Calculated properties

## otherwise clean InAs(001)-β2(2×4) surface, reaction C2H5* → H* + C2H4(g) (β-hydride elimination; the group's β H atom goes to a surface As atom that is bonded to its site) at a threefold atom at the trench's edge and the dimer atom that it bears (In-C2H5 and bare As), 2.96 nm² supercell
r2SCAN+rVV10 results
bond distance of the new H-As bond in the product state: 1.51 angstrom